First-principles data

At the r2SCAN meta-GGA level, Na1 O1 Sb1 Zr1 in P4/nmm, no. 129 shows a formation energy from the elements of -1.57 eV per atom.

At the r2SCAN0 level, MgB2O4 in P21 shows a net magnetization of 0.00 Bohr magnetons per atom.